Calculated properties

Within rev-vdW-DF2, the reaction SiCl4* → SiCl3* + Cl* on Co/Si-terminated CoSi(100) precovered with 0.6 iPr-dad per nm² (1.56 nm² cell, iPr-dad: 1,4-diisopropyl-1,4-diazabutadiene) (remark: this method missed its lab check on clean surfaces' barriers; DFT didn't follow the whole path; the clean surface's cell may differ in width) is found to have an energy of the transition state less that on the clean surface, both relative to the gas of -0.32 eV.
An H atom (of a hydroxyl; nearest O at 0.969 and 2.27 Å; its O has Ga at 1.88 Å (which has 4 O), Zn at 2.07 Å (5 O)) at interstitial H (charge +1; as a hydroxyl; nearest metals Ga at 2.4 Å, Zn at 2.5 Å, Ga at 2.8 Å, Zn at 2.9 Å and Ga at 3.1 Å) in amorphous 3:2:1 indium-gallium-zinc oxide was studied in LAK on r2SCAN geometries (remark: such values missed their lab check, which had only other elements; a learned potential made the glass), where its quadrupole coupling C_Q of ²H equals 0.290 MHz and its field-gradient asymmetry η equals 0.05.
The ligand transfer F* + GeCl4 → Cl* + GeFCl3, which hands Cl to a top Mg atom (originally bonded to 5 F) on MgF2(110) (1.58 nm² cell) was studied in r2SCAN+rVV10 (remark: not checked against measurements), where its adsorption energy before reaction (negative if bound) equals -0.77 eV.
The reaction OH* + H2O2 → OOH* + H2O (surface group's replacement) on hexagonal La2O3(0001) hydroxylated to 10.0 OH/nm² (surface cell area 1.20 nm²) was studied in transition-state theory on r2SCAN+rVV10 (remark: not checked against measurements; a higher saddle may lie on the way; the barrier may be largely the molecule's release from another site; the product isn't quite the equation's; the products lie above the transition state), where its log10 of the rate constant of crossing the barrier in s⁻¹ (from the adsorbed state, 100 °C) equals 7.6, its log10 of the rate constant of crossing the barrier in s⁻¹ (from the adsorbed state, 200 °C) equals 8.8, its log10 of the rate constant of crossing the barrier in s⁻¹ (from the adsorbed state, 300 °C) equals 9.5 and its log10 of the rate constant of crossing the barrier in s⁻¹ (from the adsorbed state, 400 °C) equals 10.1.
the reaction Ir(hfac)(CO)2(g) + CH3OH(g) + 7/2 O2(g) → Ir(s) + 3 CF2O(g) + 3 CO2(g) + 2 CO(g) + 3/2 H2(g) + H2O(g) (hfac: hexafluoroacetylacetonate) was studied in ωB97M-V with measured sublimation enthalpies (remark: this method missed its lab check), where its reaction enthalpy at 298 K equals -14.03 eV.
Within G₀W₀@r2SCAN + r2SCAN+rVV10 relaxation energies, Si incorporated on the Zn sublattice (Si_Zn) in MgZnSe2 (P-4m2, No. 115) (ordered phase of the alloy) (remark: the host's gap may be too narrow; not converged with the cell's size; not checked against measurements) is found to have a transition level above valence band (+2/0) of 2.20 eV.
Within PBEsol on r2SCAN geometries, substitutional Sn on the Ni site in amorphous Ni60Nb40 (average over sites) (remark: the same calculation in r2SCAN missed its lab check; a learned potential made the glass; only 1 site gave a value; sites were chosen for an easy hop of the host's atom) is found to have an activation energy of the vacancy hop relative to Ni's own (barrier difference less binding) of -0.37 eV.
The C–O complex (C_i–O_i) in 4H-silicon carbide (M_tot = 1 μ_B at q = +1, M_tot = 0 μ_B at q = 0) was studied in DD-r2SCAN, where its transition level above valence band (+1/0) equals 2.19 eV and its transition level below conduction band (+1/0) equals 1.31 eV.
Within r2SCAN+rVV10, one H2 molecule in amorphous Zr2Al2O7 network (at one cell's bottleneck, in a ring of 2 Al, 3 Zr and 5 O atoms, centred 1.23 Å from the nearest atom of the undisturbed glass, closest contact H to O 1.71 Å, at the transition state) (remark: a learned potential made the glass; bonds of the glass change; for the intact gas, which may also react with the glass; one of the path's saddles is unconfirmed, so the barrier may be too low; a lower path may be missing) is found to have a harmonic wavenumber of the guest with the glass held still (highest mode) of 4070 cm-1, a harmonic wavenumber of the guest with the glass held still (2nd highest mode) of 1140 cm-1, a harmonic wavenumber of the guest with the glass held still (3rd highest mode) of 930 cm-1, a harmonic wavenumber of the guest with the glass held still (4th highest mode) of 690 cm-1 and a harmonic wavenumber of the guest with the glass held still (5th highest mode) of 470 cm-1.
Within r2SCAN+rVV10, zinc blende AlN co-doped with 12.5% Li and 25% Si on the cation sites (unstressed, disorder represented by a single Al30Si12Li6N48 quasirandom cell) is found to have an effective coordination number of N of 3.6 and a mean bond length of N of 1.844 Å.
Pt(111)-supported Ta3 cluster (energetically best arrangement flat on the substrate) was studied in r2SCAN+rVV10 (remark: the program warned about an electronic state), where its shortest Ta-Ta distance within the cluster equals 2.72 Å, its shortest distance to a surface Pt atom equals 2.53 Å, its net Bader charge on the cluster equals 2.84 e, its net Hirshfeld spin moment on the cluster equals 1.2 μB and its adhesion energy against the free cluster frozen in this shape (positive if bound) equals 15.25 eV.
An O atom (neighbours Ga at 1.81 Å (which has 4 O), Zn at 2.08 Å (5 O), In at 2.14 Å (5 O); 2.91 Å from the defect) at interstitial H (charge -1; as H on metal; nearest metals Ga at 1.6 Å, Zn at 2.6 Å, Ga at 2.8 Å, Zn at 2.9 Å and In at 3.0 Å) in amorphous 1:2:1 indium-gallium-zinc oxide was studied in LAK on r2SCAN geometries (remark: such values missed their lab check; a learned potential made the glass; usually not the lowest form at this charge; includes a lasting rearrangement of the glass), where its quadrupole coupling C_Q of ¹⁷O equals 5.73 MHz and its field-gradient asymmetry η equals 0.51.
Within RPBE//r2SCAN+rVV10, the reaction I(g) → I(surface) on I adsorbed on clean ZrN(100), coverage 9.5 nm⁻² (surface unit cell of 0.84 nm²) (remark: not checked against measurements) is found to have a mean reaction energy (from zero up to this coverage) of -1.65 eV.
The etch step CCl4(g) → CCl3 (near the surface, with no covalent bond to it) + Cl (on 1 In) (CCl4 breaking its C-Cl bond) on unpassivated InP(110) surface (surface unit cell of 1.47 nm²) was studied in r2SCAN+rVV10 (remark: not checked against measurements), where its adsorption energy before reaction (negative if bound) equals -0.49 eV and its reaction energy (from the separated reactants to the product) equals -0.07 eV.
A surface Al atom (bonded to 3 N, and to F of the adsorbate; 0.2 Å above the adsorbate-free surface's top heavy atom) beside reacted MoF6 (split into F4Mo (on Al and N) and 2 × F (on Al)) on bare, unpassivated (10-10) AlN (θ = 1.08 nm⁻²) was studied in HSE06 ΔSCF on r2SCAN+rVV10 geometries (remark: its lab check passed, but had no case like this; other products may be lower), where its core-level Al 2p3/2 binding-energy shift (relative to the substrate's own line) equals -0.17 eV.
Ru(cyclo[CH2CHCHCHCHCH]) on O-precovered Ru(10-15) (13.3 O atoms/nm²) (1.35 nm² surface supercell) was studied in optB88-vdW//rev-vdW-DF2 (remark: the same calculation in rev-vdW-DF2 missed its lab check on clean surfaces; an adsorbate's ring lies on the surface, and has nearly left its metal; the search may have missed a lower arrangement of the layer; it binds differently on the clean surface), where its change in adsorption energy from the clean surface (positive if weaker) equals 1.53 eV.
Within r²SCAN, a Hf atom (bonded to 6 O at 2.05 to 2.26 Å and 1 N at 2.09 Å; bonded to the added N; 3.2 Å into the monoclinic HfO2(010) from the electrode's outer plane) at N on O's site (1.7 Å into the monoclinic HfO2(010) from the electrode's outer plane) in a stack of (010)-oriented monoclinic HfO2 between (110)-oriented molybdenum electrodes with an additional 5.6 oxygen atoms per square nanometre (remark: one small model of the interface) is found to have a Bader charge of Hf (ground state) of 2.67 e and a gain of electrons on the atom with a core hole (in the bands within about 1 eV of the Fermi level) of 0.23.
manganese-doped 2H-WSe2 (P63/mmc) at a doping level of 6.7×10²⁰ atoms/cm³ (4.17% W-site substitution) (bulk, supercell with neutral dopants, fixed undoped r2SCAN+rVV10 lattice, Wyckoff site symmetry mm2, spin-orbit coupling omitted) was studied in LAK on r2SCAN+rVV10 geometries (remark: not checked against measurements; another form is close in energy, and other methods may prefer it), where its shift on doping of the lowest level into which the conduction band edge splits (majority spin) equals 0.014 eV, its spectral weight of the lowest level into which the conduction band edge splits (majority spin) equals 44 %, its shift on doping of the second-lowest level into which the conduction band edge splits (majority spin) equals 0.079 eV, its spectral weight of the second-lowest level into which the conduction band edge splits (majority spin) equals 13 %, its shift on doping of the third-lowest level into which the conduction band edge splits (majority spin) equals 0.139 eV and its spectral weight of the third-lowest level into which the conduction band edge splits (majority spin) equals 11 %.
SiH2I2/Ni(111), clean surface (coverage 1.20 per nm², reacted: split into SiH2 (on Ni) and 2 × I (on Ni), 2 I-Si bonds opened) was studied in r2SCAN+rVV10 (remark: this method missed its lab check; other products may be lower), where its reactive adsorption energy from the gas (negative if exothermic) equals -4.24 eV.
Within RPBE on rescaled r2SCAN geometries, an extra C atom in amorphous WN (in one cell, at the most stable site, with nearby atoms W 2.01, W 2.01, W 2.22, W 2.22, W 2.31 Å away, without zero-point energy) (remark: not checked against measurements; a most stable site has a host atom moved to another place, and a lower one may have been missed; a learned potential made the glass) is found to have a solution energy at the most stable site (per atom, from diamond) of 0.21 eV.
The band of the Hf-N stretch of NH bonded to Ga and Hf (mixed with the Ga-N stretch of NH bonded to Ga and Hf; one mode per cell) at the reacting site after the step N-H* + HfCl4 → N-HfCl3* + HCl on GaN(10-10), with one NH2 on each top Ga and one H on each top N (1.0 nm² cell) was studied in GGA-PBEsol (remark: not checked against measurements; the product may have lower forms), where its infrared intensity (per cell, field normal to the surface) equals 45 km/mol.
Within r2SCAN+rVV10, the band of the rock of CH3 bonded to N (mixed with the rock of CH3 bonded to C; the higher in wavenumber of 2 such; one mode per cell) at the reacting site after the step Si-H* + Hf(NEtMe)4 → Si-NEtMe* + HfH(NEtMe)3 on Si(100)-(2×1), with one H on each dimer atom (1.2 nm² cell) (remark: not checked against measurements; the product may have lower forms) is found to have an infrared intensity (per cell, field normal to the surface) of 4.9 km/mol.
Within PBEsol on r2SCAN geometries, Sc diffusion by exchange with a vacancy in Ru2Al3 (I4/mmm, No. 139) (on the Ru sublattice, in a pair with one Ru vacancy) (remark: not checked against measurements; a structure wasn't relaxed in its final electronic state; an upper bound; activation energies built on it missed their lab check) is found to have a migration barrier (within the (001) plane) of 3.08 eV, a upper bound on the migration barrier (in all three dimensions) of 8.58 eV and a top of the highest hop in which the guest moves (above the lowest guest-vacancy pair) of 2.42 eV.
Fe on Y's site in cubic Y2O3 (Ia-3) (charge +2, spin 3/2, on the Y site with 6 O at a mean 2.28 Å, about S6 symmetry, nucleus: O with 1 Fe at 1.94 Å and 3 Y at 2.39 to 2.42 Å, 1.94 Å from the atom with the most spin, mean of 6 alike) was studied in r2SCAN on HSE06 geometries, where its quadrupole coupling eQVzz/h of ¹⁷O equals -6.56 MHz and its net spin on the atom (in its Voronoi cell) equals 0.017 electrons.